Simulation summary

According to WC, Ta$_{2}$WVP$_{4}$ (P3m1) has a density of electronic states g(E) within roughly 0.4 eV on either side of the Fermi level of 0.316 states/eV per atom.
According to DFT-LDA, TaSi$_{3}$C$_{4}$ (P3m1) (remark: doubtful) has a density of electronic states g(E) within roughly 0.4 eV on either side of the Fermi level of 0.232 states/eV per atom.
According to HSE06@PBE, a free-standing 2D crystal of Pb$_{3}$SnO$_{4}$ (Pmm2) (1L nanosheet) has a calculated band gap of 3.27 eV.
At the r²SCAN+D3(BJ) level, Al2CTe (R3m) shows an electron band mass of 0.31 m₀.
At the DFT-LDA level, the (110) surface of Fe2Ni (Cmme) (4.6 Å film) shows a net magnetic moment μ of 1.91 μ_B/atom.
According to DFT-LDA, GeSnO$_{4}$(0 1 0) surface (Cmmm) (film thickness 13.3 Å) (remark: doubtful: it includes the strain energy of another functional's geometry) has a surface energy σ of 1.35 J/m².
According to GGA-PBE, KSn2AsBr2 (11-20) (P-6m2) (6.3 Å thick layer) has an electron affinity of 4.13 eV.
According to GGA-PBEsol, chalcopyrite lithium aluminum ditelluride has a calculated band gap of 2.25 eV.
At the DFT-LDA level, a (110)-oriented film of scandium mononitride (~10 Å thick) shows an electron affinity of 3.38 eV.
According to GGA-PBEsol, Ta$_{2}$NbN$_{3}$(10$\bar{1}$0) surface (P$\bar{6}$2m) (film thickness 18.0 Å) has a density of electronic states g(E) within roughly 0.2 eV on either side of the Fermi level of 0.312 states/eV per atom.
According to DFT-LDA, manganese disulphide (Fd$\bar{3}$m) has a density of electronic states g(E) within roughly 0.4 eV on either side of the Fermi level of 0.359 states/eV per atom, a spin polarization near E$_{F}$ of -8.15 % and a maximum local spin moment of 3.052 Bohr magnetons. Experimentally, MnS2 (pyrite, Pa-3) has an ordered moment of 5 μB (for Mn).
According to optB88-vdW, PtPdSi (I$\bar{4}$m2) has a density of electronic states g(E) within roughly 0.4 eV on either side of the Fermi level of 0.416 states/eV per atom.
According to GGA-PBE, Fe$_\text{Co}$ in YCoGa$_{5}$ (P4/mmm) (site fraction 1/4) has a substitution energy of 0.40 eV.
According to GGA-PBE, zinc silicon nitride (R3m) has a K$_{0}$ of 168 GPa.
At the PET-OMat-S (machine-learned potential) level, Ni2GeSi (Pmn21) (remark: without LO-TO splitting) shows a highest-frequency Γ mode without LO–TO splitting of 384 1/cm.
According to GGA-PBEsol, Si$_\text{P}$ in Ga$_{2}$Al$_{2}$N$_{3}$P (P3m1) (site fraction 1/4) has a substitution energy of 1.37 eV.
At the GGA-PBE level, AuInSn (C2/m) (remark: without LO-TO splitting) shows a highest-frequency Γ mode without LO–TO splitting of 121 1/cm.
At the HSE06@PBE level, Ca$_{2}$SbCl(11$\bar{2}$0) surface (P3m1) (film thickness 6.9 Å) shows a calculated band gap of 1.66 eV.
At the GGA-PBE level, Na$_\text{Nb}^{0}$ in Na$_{2}$TaNbO$_{6}$ (R$\bar{3}$) (pure-element reservoirs, 40-atom supercell) shows an E$_{f}$ of 13.20 eV.
At the r²SCAN+rVV10 level, I substituting for Te in Ge4S2SeTe (Pm) (1 in 4) shows a substitution energy of 0.47 eV.
At the MACE-MPA-0 (machine-learned potential) level, GaCCl (P$\bar{3}$m1) (remark: doubtful: it includes the strain energy of another functional's geometry) shows a formation enthalpy of -0.14 eV atom⁻¹.
According to r²SCAN, ScGaN$_{2}$ (P3m1) has a cell parameter a of 3.373 Å, a unit cell dimension c of 5.266 Å, a theoretical density of 4.567 g cm⁻³, an average distance from each atom to its closest neighbor of 1.990 Å and a minimum nearest-neighbour distance of 1.946 Å.
According to GGA-PBEsol, PtPdGeSi(1 0 0) surface (Pmn2$_{1}$) (film thickness 5.3 Å) has a surface energy σ of 1.50 J/m².
At the r²SCAN+D3(BJ) level, a free-standing 2D crystal of Sn$_{2}$S$_{3}$Se (Cm) (number of layers: 3) (remark: doubtful) shows a valence band maximum below the vacuum level of 6.32 eV.